Computed values

Pb2AlTaO6 in P4/mmm by HSE06 hybrid DFT => theoretical band-gap energy 2.5 eV
MnRh3Al2 in P4/mmm by MACE-MPA-0 (machine-learned potential) (remark: not the ground state) => volume 14 Å³ per atom
Ba2SrV3O9 in P1 by PBE+U => theoretical band gap on the k-point mesh, which may exceed the true gap (0 if below 0.1 eV) 0.88 eV
Cu2GeO3 in Cc by r2SCAN meta-GGA => volume 12 Å³ per atom
Ba3SiN3 in R-3 by HSE06 hybrid DFT => volume 22 Å³ per atom
Nb9AsO25 in P4/n by HSEsol => theoretical band-gap energy 3.7 eV
HfZrMo4O16 in C2/m, uniaxial strain ∥ [100]: +1% by HSE06 hybrid DFT => theoretical band-gap energy 4.2 eV
ZrIrAs in P4/nmm by N12-SX => theoretical band-gap energy 0.0 eV
Na2ScRuO6 in Fm-3m by r2SCAN meta-GGA => formation energy -1.9 eV atom⁻¹
CsInBiH in P3m1, (0001)-plane biaxial strain: -2% by sX-LDA (remark: doubtful) => theoretical smallest valence-to-conduction band gap at the same k-point 0.228 eV
SbIr7 in Fm-3m by HSE06 hybrid DFT => formation energy 0.0 eV atom⁻¹
Ca5P8 in C2/m by DFT (PBEsol) => theoretical smallest valence-to-conduction band gap at the same k-point 0.990 eV
Mn2IrZn2PtAl2 in P-4m2 by SevenNet-0 (machine-learned potential) (remark: doubtful: it relaxed to a cell whose proportions differ from the given one's by over 8%) => volume 14 Å³ per atom
KNaSe in P4/nmm by MACE-MPA-0 (machine-learned potential) => formation energy -1.1 eV atom⁻¹
CoPdSn6 in R-3 by SevenNet-0 (machine-learned potential) => volume 24 Å³ per atom
Y4Hf3Zr3O18 in Cm, at 7.5 GPa by MS2 => volume 13 Å³ per atom